Formula & Space group & Method & Formation energy [eV/atom] \\
\hline
CaO9Sn4 & C2, no. 5 & MACE-MPA-0 (machine-learned potential) & -1.89 \\
AuCuI6Rb2 & I4/mmm, no. 139 & r2SCAN & -0.93 \\
TiV2 & I4/mmm & PET-MAD-S 1.6 (machine-learned potential) & 0.05 \\
CGeSi2 & C2, no. 5 & MACE-MPA-0 (machine-learned potential) & 0.18 \\